DFT-r2SCAN predicts that Zr₃Ni₈Cu in R3m has a zirconium 4d density of states at the Fermi energy per eV per zirconium atom of 0.65, a nickel 3d density of states at the Fermi energy per eV per nickel atom of 0.62 and a copper 3d density of states at the Fermi energy per eV per copper atom of 0.079. DFT-r2SCAN gives Nb₄Pt in C2/m a niobium 4d density of states at the Fermi energy per eV per niobium atom of 0.73 and a platinum 5d density of states at the Fermi energy per eV per platinum atom of 0.40. DFT-r2SCAN predicts that CaLaPd₅Ga₂ in P4/mmm has a calcium 3d density of states at the Fermi energy per eV per calcium atom of 0.20, a lanthanum 5d density of states at the Fermi energy per eV per lanthanum atom of 0.39, a lanthanum 4f density of states at the Fermi energy per eV per lanthanum atom of 0.029, a palladium 4d density of states at the Fermi energy per eV per palladium atom of 0.14, a gallium 4s density of states at the Fermi energy per eV per gallium atom of 0.040 and a gallium 4p density of states at the Fermi energy per eV per gallium atom of 0.43. DFT-r2SCAN predicts that ZnIn₂GaSn₂ in Ibam has a zinc 3d density of states at the Fermi energy per eV per zinc atom of 0.011, an indium 5s density of states at the Fermi energy per eV per indium atom of 0.14, an indium 5p density of states at the Fermi energy per eV per indium atom of 0.31, a gallium 4s density of states at the Fermi energy per eV per gallium atom of 0.14, a gallium 4p density of states at the Fermi energy per eV per gallium atom of 0.28 and a tin 5s density of states at the Fermi energy per eV per tin atom of 0.069. DFT-r2SCAN gives Mg2Co5AlB2 in P4/mbm a cobalt 3d density of states at the Fermi energy per eV per cobalt atom of 0.59, an aluminum 3p density of states at the Fermi energy per eV per aluminum atom of 0.21 and a boron 2p density of states at the Fermi energy per eV per boron atom of 0.18. r2SCAN+U predicts that CuV₆O₁₅ in P1 has a copper 3d density of states at the Fermi energy per eV per copper atom of 2.44, a vanadium 3d density of states at the Fermi energy per eV per vanadium atom of 0.20 and an oxygen 2p density of states at the Fermi energy per eV per oxygen atom of 0.044. DFT-r2SCAN predicts that BaPd2Ga in P63/mmc has a barium 5d density of states at the Fermi energy per eV per barium atom of 0.48, a palladium 4d density of states at the Fermi energy per eV per palladium atom of 0.20, a gallium 4s density of states at the Fermi energy per eV per gallium atom of 0.060 and a gallium 4p density of states at the Fermi energy per eV per gallium atom of 0.59. DFT-r2SCAN predicts that ScNbCu in P4/nmm has a scandium 3d density of states at the Fermi energy per eV per scandium atom of 0.77, a niobium 4d density of states at the Fermi energy per eV per niobium atom of 0.95 and a copper 3d density of states at the Fermi energy per eV per copper atom of 0.054. DFT-r2SCAN predicts that ScZrZn in I4mm has a scandium 3d density of states at the Fermi energy per eV per scandium atom of 1.10, a zirconium 4d density of states at the Fermi energy per eV per zirconium atom of 1.32 and a zinc 3d density of states at the Fermi energy per eV per zinc atom of 0.012. DFT-r2SCAN predicts that VCrC in P3m1 has a vanadium 3d density of states at the Fermi energy per eV per vanadium atom of 0.73, a chromium 3d density of states at the Fermi energy per eV per chromium atom of 0.82 and a carbon 2p density of states at the Fermi energy per eV per carbon atom of 0.053. DFT-r2SCAN gives VWPt4 in P4/mmm a vanadium 3d density of states at the Fermi energy per eV per vanadium atom of 1.26, a tungsten 5d density of states at the Fermi energy per eV per tungsten atom of 0.67 and a platinum 5d density of states at the Fermi energy per eV per platinum atom of 0.35. DFT-r2SCAN gives Ag₃Au₃Sn₂ in C2/m a silver 4d density of states at the Fermi energy per eV per silver atom of 0.040, a gold 5d density of states at the Fermi energy per eV per gold atom of 0.076, a tin 5s density of states at the Fermi energy per eV per tin atom of 0.082 and a tin 5p density of states at the Fermi energy per eV per tin atom of 0.43. DFT-r2SCAN gives Y3Mn3S8 in R-3m an yttrium 4d density of states at the Fermi energy per eV per yttrium atom of 0.042, a manganese 3d density of states at the Fermi energy per eV per manganese atom of 0.25 and a sulfur 3p density of states at the Fermi energy per eV per sulfur atom of 0.21. DFT-r2SCAN predicts that Ba₂SrAu in Cmcm has a barium 5d density of states at the Fermi energy per eV per barium atom of 1.08, a strontium 4d density of states at the Fermi energy per eV per strontium atom of 0.70 and a gold 5d density of states at the Fermi energy per eV per gold atom of 0.035. DFT-r2SCAN predicts that MgCrTiS₄ in Imma has a chromium 3d density of states at the Fermi energy per eV per chromium atom of 0.080, a titanium 3d density of states at the Fermi energy per eV per titanium atom of 1.00 and a sulfur 3p density of states at the Fermi energy per eV per sulfur atom of 0.035. DFT-r2SCAN gives Mo₃S₄ in P1̄ a molybdenum 4d density of states at the Fermi energy per eV per molybdenum atom of 0.50 and a sulfur 3p density of states at the Fermi energy per eV per sulfur atom of 0.063.